| Crystal | Case | Theory | Remark | Result |
|---|---|---|---|---|
| amorphous GaZnO_x (Ga/Zn = 1/2) | 24 Ga atoms, defect-free quenched configuration #4 | HSE06 on r2SCAN geometries | such values missed their lab check; a learned potential made the glass | all-site mean magnitude of C_Q (eQV_zz/h) for ⁷¹Ga 15.1 MHz; site-averaged magnitude of the ⁷¹Ga NMR quadrupolar coupling C_Q (19 sites with 4 O in the first coordination shell) 15.5 MHz; site-averaged magnitude of the ⁷¹Ga NMR quadrupolar coupling C_Q (5 sites with 5 O in the first coordination shell) 13.3 MHz |
| amorphous Ga-Zn oxide (Ga:Zn = 1:5) | 12 Ga atoms, defect-free, quenched sample 7 | HSE06 on r2SCAN geometries | such values missed their lab check; a learned potential made the glass | all-site mean magnitude of C_Q (eQV_zz/h) for ⁷¹Ga 16.0 MHz; site-averaged magnitude of the ⁷¹Ga NMR quadrupolar coupling C_Q (11 sites with 4 O in the first coordination shell) 16.1 MHz |
| amorphous In-Ga-Zn-O (In:Ga:Zn = 3:2:1) | 24 Ga atoms, defect-free quenched configuration #6 | HSE06 on r2SCAN geometries | such values missed their lab check; a learned potential made the glass | all-site mean magnitude of C_Q (eQV_zz/h) for ⁷¹Ga 16.6 MHz; site-averaged magnitude of the ⁷¹Ga NMR quadrupolar coupling C_Q (18 sites with 4 O in the first coordination shell) 16.6 MHz; site-averaged magnitude of the ⁷¹Ga NMR quadrupolar coupling C_Q (5 sites with 5 O in the first coordination shell) 14.6 MHz |